Simulation summary

B2 ScAl [Pm-3m, cubic] by r2SCAN + Boltzmann transport with electron-phonon scattering (remark: this method missed its lab check on Hall coefficients for a constant mean free path; may not be converged) → low-field ordinary Hall constant at 295 K (positive if hole-like) -0.154 ×10⁻¹⁰ m³/C, phonon-limited Hall mobility μH at 295 K 1.1 cm² V⁻¹ s⁻¹
Re2SbO6 [C2/c, monoclinic], r2SCAN-relaxed structure, b < c < a by LAK + Boltzmann transport with a constant relaxation time (remark: the same calculation in r2SCAN missed its lab check on Hall coefficients for a constant mean free path; so anisotropic that a polycrystal's value can lie far from the mean; numerically unsure, as it hardly conducts in one direction) → orientation-averaged normal Hall coefficient at 295 K (low field, negative for n-type conduction) -5.42 ×10⁻¹⁰ m³/C
hcp Ti by RPBE + Boltzmann transport with electron-phonon scattering (remark: the same calculation in r2SCAN missed its lab check on Hall coefficients for a constant mean free path; the lattice has imaginary phonons at 295 K in one or more functionals) → weak-field ordinary Hall coefficient at 295 K with the magnetic field along the a axis -1.06 ×10⁻¹⁰ m³/C, low-field ordinary Hall coefficient RH at 295 K for B ∥ c 1.45 ×10⁻¹⁰ m³/C, orientation-averaged normal Hall coefficient at 295 K (low field, negative for n-type conduction) -0.225 ×10⁻¹⁰ m³/C, Hall mobility μH limited by electron-phonon scattering (T = 295 K, from orientationally averaged quantities) 0.50 cm² V⁻¹ s⁻¹
ZrTiTe4 [P2/m], r2SCAN structure, axes b < c < a by HSE06 + Boltzmann transport with a constant relaxation time (remark: the same calculation in r2SCAN missed its lab check on Hall coefficients for a constant mean free path; without dispersion, so weakly bound layers or chains may lie too far apart; so anisotropic that a polycrystal's value can lie far from the mean) → orientation-averaged normal Hall coefficient at 295 K (low field, negative for n-type conduction) 6.86 ×10⁻¹⁰ m³/C
Bi2PdO4 [I4cm, tetragonal], r2SCAN-relaxed structure by LAK + Boltzmann transport with a constant mean free path (remark: the same calculation in r2SCAN missed its lab check; it has a gap, or nearly one, in some functional, so may be no metal) → weak-field ordinary Hall coefficient at 295 K with the magnetic field along the a axis 9.45 ×10⁻¹⁰ m³/C, low-field ordinary Hall coefficient RH at 295 K for B ∥ c -74.0 ×10⁻¹⁰ m³/C, orientation-averaged normal Hall coefficient at 295 K (low field, negative for n-type conduction) -18.4 ×10⁻¹⁰ m³/C
V3S [I-42m, tetragonal], r2SCAN-relaxed structure by LAK + Boltzmann transport with a constant mean free path (remark: the same calculation in r2SCAN missed its lab check) → weak-field ordinary Hall coefficient at 295 K with the magnetic field along the a axis -1.50 ×10⁻¹⁰ m³/C, low-field ordinary Hall coefficient RH at 295 K for B ∥ c 0.207 ×10⁻¹⁰ m³/C, orientation-averaged normal Hall coefficient at 295 K (low field, negative for n-type conduction) -0.928 ×10⁻¹⁰ m³/C
γ-ZrNiH3, geometry optimized at the r²SCAN level, axis convention a < c < b by LAK + Boltzmann transport with a constant mean free path (remark: the same calculation in r2SCAN missed its lab check; a component's sign depends on the scattering that is assumed) → weak-field ordinary Hall coefficient at 295 K with the magnetic field along the a axis -0.627 ×10⁻¹⁰ m³/C, ordinary RH (B ∥ b, B → 0, 295 K) 1.33 ×10⁻¹⁰ m³/C, low-field ordinary Hall coefficient RH at 295 K for B ∥ c 2.04 ×10⁻¹⁰ m³/C, orientation-averaged normal Hall coefficient at 295 K (low field, negative for n-type conduction) 0.914 ×10⁻¹⁰ m³/C
BaMo3Se3 [P6_3/m, hexagonal], r2SCAN-relaxed structure by r2SCAN + Boltzmann transport with a constant mean free path (remark: this method missed its lab check; the mean Hall coefficient's sign depends on the scattering that is assumed; may not be converged; so anisotropic that a polycrystal's value can lie far from the mean) → weak-field ordinary Hall coefficient at 295 K with the magnetic field along the a axis -7.68 ×10⁻¹⁰ m³/C, low-field ordinary Hall coefficient RH at 295 K for B ∥ c -15.3 ×10⁻¹⁰ m³/C, orientation-averaged normal Hall coefficient at 295 K (low field, negative for n-type conduction) -10.2 ×10⁻¹⁰ m³/C